Calculated properties

Crystal	System	Functional	Remark	q_IAO(Hf) in the ground state [e]
HfO₂ on InGa₃Zn₂O₈ (both amorphous)	Hf atom (bonded to 5 O at 2.04 to 2.40 Å and 1 N at 2.04 Å; bonded to the added N; 2.4 Å into the amorphous HfO2 from the interface) at an O vacancy with added N (charge -1; 1.0 Å into the amorphous HfO2 from the interface) in a stack	DFT-HSE06	one small model of the interface	1.46
HfO₂ (amorphous) on WSe₂ (monolayer)	Hf atom (bonded to 5 O at 1.96 to 2.16 Å; 2.2 Å from the defect's centre; 2.1 Å into the amorphous HfO2 from the interface) at an O vacancy (charge +2; 4.2 Å into the amorphous HfO2 from the interface) in a stack	HSE06 on HSE06+D3(BJ) geometries	one small model of the interface; atoms move off their sites	1.54
monoclinic HfO₂(001)/amorphous SiO₂ stack	Hf atom (bonded to 5 O at 1.89 to 2.25 Å and 1 H at 2.01 Å; bonded to the added H; 1.2 Å into the monoclinic HfO2 from the interface) at interstitial H (charge -1; 0.4 Å into the monoclinic HfO2 from the interface) in a stack	DFT-HSE06	one small model of the interface	1.52
HfO₂/SiO₂ (IL)/Si(110)	Hf atom (bonded to 6 O at 1.94 to 2.33 Å; 3.2 Å from the defect's centre; 3.4 Å into the amorphous HfO2 from the SiO2/HfO2 interface nearest the channel's lower face) at an O vacancy (charge +1; spin moment 1 μB; 4.8 Å into the amorphous HfO2 from the SiO2/HfO2 interface nearest the channel's upper face) in a stack	DFT-HSE06	one small model of the interface	1.56